- reaction AlH3(N(CH3)3)* → AlH2(N(CH3)3)* + H* on Rh(111) precovered with 2.5 Me-amd per nm², 1.57 nm² cell, Me-amd: N,N'-dimethylacetamidinate: RPBE//rev-vdW-DF2 (remark: it may split as it lands) intrinsic activation energy of the surface step, from the adsorbed reactant 0.10 eV
- a-Si3N4 with 4.3 NH2/nm² and 4.3 NH/nm², etch step (*N)3Si(NH2) + HF(g) → (*N)2SiF(NH2) + *NH (HF breaking the Si-N back bond, with a neighbouring group of the surface as the proton's relay), at the silicon atom originally bound to nitrogen at 1.72, 1.75, 1.77 and 1.77 Å, with the 1.77 Å bond being cleaved, 1.16 nm² slab model: r2SCAN+rVV10 (remark: this method missed its lab check on barriers; a barrierless path may exist; a higher saddle may lie on the way; its edge-sharing tetrahedra may be unusually reactive; one patch of a glass that a learned potential made; one site of one small amorphous model; the saddle covers only a later part of the step; the surface is metastable, as it has a lower form) activation barrier relative to the adsorbed reactants 2.10 eV, ΔE‡ measured from the separated reactants 1.09 eV
- MgO in Fm-3m, Ti on Mg's site, charge 0, spin 1, about C2h symmetry, nucleus: Ti with 6 O at 2.14 to 2.19 Å, part of the defect and with the most spin: r2SCAN on HSE06 geometries spin density integrated over the atom's Voronoi cell 1.665 electrons
- Al(N(CH3)2)Cp adsorbed on Al/Ru-terminated RuAl(110): rev-vdW-DF2 (remark: this method missed its lab check; an adsorbate's ring lies on the surface, and has nearly left its metal; some starts fell apart, so it may be short-lived) E_form using solid Al and CH4, NH3 and H2 gases as references 4.38 eV
- Si3Ge (P-4m2) with In on 3.12% of the Ge sites (3.8×10²⁰ cm⁻³), ordered alloy, periodic array of neutral dopants, at the undoped r2SCAN lattice, no spin-orbit coupling: HSE06 on r2SCAN geometries (remark: not checked against measurements) E_F depth below E_V (undoped host in the RBA, same hole density p) 0.180 eV, Fermi-level density of states N(E_F) for the same number of holes in rigid host bands 3.4e+21 per eV per cm³
- hydroxylated m-HfO2(-111) with terminal and bridging OH coverages of 2.3 and 2.3 nm⁻², O atom (bonded to C and Hf, and to Hf of the surface; one of 2 alike) of intact adsorbed Hf(OiPr)4, coverage = 0.57/nm2: r2SCAN ΔSCF on r2SCAN+rVV10 geometries (remark: its lab check passed, but had no case like this) O 1s BE (vs. E_vac of the adsorbate-free surface, one-point calibration to experiment) 536.25 eV, O 1s CLS relative to the substrate component 1.04 eV, O 1s XPS shift due to initial-state effects, measured from the substrate's own peak 0.45 eV, relaxation contribution to the O 1s chemical shift with respect to the substrate peak 0.59 eV
- α-cristobalite SiO2(101) surface with 4.9 single silanols/nm², etch step (*NH)SiF(CH3)2 + HF(g) + H2O(g) → *NH2 + H2O(g) + SiF2(CH3)2(g) (HF breaking the last Si-N back bond, with H2O as the proton's relay), 1.63 nm² supercell: RPBE//r2SCAN+rVV10 (remark: not checked against measurements) energy of co-adsorption of both molecules prior to reaction (exothermic negative) -0.82 eV, reaction energy ΔE_r (free reactants → free products) -0.94 eV, adsorbed product complex energy with respect to the isolated reactants -0.94 eV, total desorption energy of the two gaseous products 0.00 eV
- Si, Au_Si-Ge_Si complex, total spin moment of 2 μB in the +1 charge state and 3 μB in the 0 charge state: HISS (remark: the spin is unsure; such values missed their lab check) structural relaxation energy of the q = +1 state from the atomic positions of the q = 0 state 0.12 eV, S (q = +1, from the q = 0 geometry) 5.7, energy of the effective phonon mode at charge +1, 1D configuration coordinate for the +1/0 transition 20 meV, structural relaxation energy of the q = 0 state from the atomic positions of the q = +1 state 0.11 eV, S (q = 0, from the q = +1 geometry) 5.6, energy of the effective phonon mode at charge 0, 1D configuration coordinate for the +1/0 transition 21 meV
- monoclinic ZrO2 in P21/c, Sr on Zr's site next to Ta on Zr's site, charge -1, atom: Ta with 7 O at 1.91 to 2.25 Å, part of the defect: r2SCAN net Bader charge on Ta in the ground state 2.91 e
- FeCo in Pm-3m, No. 221, under [100] uniaxial tensile stress: PBEsol true axial stress σ_t under 12.5% tensile strain 10.3 GPa, true axial stress σ_t under 13.1% tensile strain 10.2 GPa, true axial stress σ_t under 13.8% tensile strain 9.89 GPa, true axial stress σ_t under 15% tensile strain 8.98 GPa
- cleavage of Si2H6* into SiH3SiH2* + H* on a NbSi2(10-12) slab terminated by Si and pre-covered by 7.8 CH3 per nm², 1.53 nm² surface supercell: rev-vdW-DF2 (remark: this method missed its lab check on clean surfaces' barriers; the surface itself rearranges; an adsorbed state may be short-lived; it may split as it lands; the layer rearranges into a higher form than its reference, and a lower one may exist; may include a further rebuilding of the surface; only an estimate, as no saddle converged) intrinsic activation energy of the surface step, from the adsorbed reactant 0.18 eV
- the reaction CHC(CF3)(O)O* → CF3C(O)O* + CH* on Ir(100): rev-vdW-DF2 carbon–carbon distance in the transition structure (bond being broken) 2.06 Å, magnitude of the TS imaginary frequency with the slab atoms held fixed 599 1/cm, net atomic Bader charges summed over the adsorbate in the transition state -0.97 e, ZPE(TS) − ZPE(reactant state) -0.07 eV
- (10-10) surface of AlN with one NH2 group bound to each outermost aluminum atom and one hydrogen atom to each outermost nitrogen atom, C atom (bonded to 3 H and Al; C-Al 1.97 Å) of intact adsorbed AlMe3, coverage = 1.08/nm2: r2SCAN ΔSCF on r2SCAN+rVV10 geometries (remark: its lab check passed, but had no case like this) C 1s BE (vs. E_vac of the adsorbate-free surface, one-point calibration to experiment) 287.04 eV
- a-In-Ga-O (cation ratio In:Ga = 1:2), O atom (bonded to 3 Ga at 1.86 to 1.92 Å), quenched structure 6, no defects: LAK on r2SCAN geometries (remark: such values missed their lab check; a learned potential made the glass) C_Q (e²qQ/h) of ¹⁷O 5.95 MHz
- the reaction Co(acac)2* → Co(CH3C(O)CHC(CH2)O)(acac)* + H* on Si-terminated CoSi2(111) precovered with 16.1 Si per nm², 1.49 nm² cell, acac: acetylacetonate: rev-vdW-DF2 (remark: this method missed its lab check on clean surfaces' barriers) intrinsic activation energy of the surface step, from the adsorbed reactant 1.00 eV, transition-state level on the energy profile, with the gas-phase reactant as zero -0.97 eV, transition-state destabilization relative to the clean surface, both energies referenced to the gas (positive = less stable) 0.53 eV
- gaseous PMe2(SMe), name: (methanethiolato)dimethylphosphine: binary-encounter-Bethe (BEB) theory on G0W0 levels//ωB97X-D3(BJ) (remark: this method missed its lab check) peak electron-impact TICS 17.9 Å²